compound	symmetry	system	theory	remark	result
NaPTeO5	P-1, no. 2	positive charge carriers (holes)	r2SCAN+SOC	-	Seebeck coefficient at 600 K (doping 1e+18 per cm³) 727 μV/K; Seebeck coefficient at 600 K (doping 1e+19 per cm³) 529 μV/K; Seebeck coefficient at 600 K (doping 1e+20 per cm³) 331 μV/K; Seebeck coefficient at 600 K (doping 1e+21 per cm³) 140 μV/K
Nb3S5	P1, no. 1	-	r2SCAN+SOC	The undoped crystal's own electrons and holes change the coefficient by 10 μV/K or more up to 10²⁰ per cm³ at 300 K, up to 10²⁰ at 600 K and up to 10²⁰ at 900 K, and the second set's often at heavier doping and lower temperature too. Those values hang on the overlap, and on giving electrons and holes the same relaxation time. r2SCAN can close a real gap. HSE06 gives these bands no gap	undoped conductivity over relaxation time (third, 300 K) 2.2 ×10¹⁸ per Ω m s; undoped conductivity over relaxation time (third, 600 K) 4.3 ×10¹⁸ per Ω m s; undoped conductivity over relaxation time (third, 900 K) 6.5 ×10¹⁸ per Ω m s
ZrNb(PO4)3	R3c, no. 161	-	r2SCAN	-	mean phonon frequency (Zr) 239 cm-1; mean phonon frequency (Nb) 268 cm-1; mean phonon frequency (P) 652 cm-1; mean phonon frequency (O) 503 cm-1
double perovskite Sr2CaMoO6	-	electrons in the conduction band	HSE06+SOC	-	Seebeck coefficient at 300 K (doping 1e+18 per cm³) -584 μV/K; Seebeck coefficient at 300 K (doping 1e+19 per cm³) -389 μV/K; Seebeck coefficient at 300 K (doping 1e+20 per cm³) -214 μV/K; Seebeck coefficient at 300 K (doping 1e+21 per cm³) -81 μV/K